SnHPO3 [Cc] was studied in crystal optics for second-harmonic generation (r²SCAN+rVV10's bands, shifted to HSE06's gap), where its min. phase-matched λ2ω equals 442 nm and its Δn at 1064 nm equals 0.057.

Within crystal optics for second-harmonic generation (r²SCAN's bands, shifted to HSE06's gap), H3 I1 Li1 N1 [Cmc2₁] is found to have a min. phase-matched λ2ω of 423 nm and a Δn at 532 nm of 0.050.